Simulation summary

* B4PAsSb2 in Pmm2: r²SCAN+D3(BJ) ΔEf 0.09 eV/atom
* InAl4Sb3As2 in I-4m2: DFT-LDA electron band mass 0.11 m_e